First-principles data

Li3ThSnAs3 (R-3m) by r²SCAN+rVV10 -> atomic volume 22.1 Å³ per atom
Be49C17N10 (#216) by r2SCAN -> atomic volume 6.7 Å³ per atom